First-principles data

[PET-OMat-S (machine-learned potential)] GeS, two-dimensional crystal, ε_biax = +1% in plane: lowest zone-center optical phonon frequency (negative if imaginary) = 89.23 cm⁻¹
[PBE+D3] Ba3N [#193], +0.5% [0001] uniaxial strain: density of states within about 0.2 eV of the Fermi energy = 0.715 states/eV per atom, strain energy E_s = 0.213 meV/atom, uniaxial stress (+ tensile, − compressive) = 0.257 GPa
[DFT-LDA] ScTeCl, two-dimensional crystal, in-plane uniaxial ε = +3.6%, ⊥ shortest lattice translation, other dimensions kept constant (remark: without LO-TO splitting): highest optical phonon frequency at Γ = 454 cm⁻¹
[DFT (PBEsol)] CsCuMoS4 [F-43m]: formation enthalpy = -0.56 eV atom⁻¹
[DFT (PBEsol)] Rb2CuBiF6 [#123]: formation enthalpy = -2.17 eV atom⁻¹
[r2SCAN meta-GGA] MnFeGe2O6 [#15]: magnetic moment = 0.00 Bohr magnetons per atom
[SevenNet-l3i5 (machine-learned potential)] Zn6S5Se [#156], -1% biaxial strain parallel to (0001): volume = 20.5 Å^3/atom
[DFT (PBE)] rutile-type RuO2: unit-cell parameter a = 4.523 angstrom, lattice constant c = 3.119 angstrom, mass density = 6.925 g/cm³, average nearest-neighbor distance ⟨d_NN⟩ = 1.955 angstrom; vs lab value: a = 4.51, c = 3.11 Å (tetragonal), density = 7 g/cm³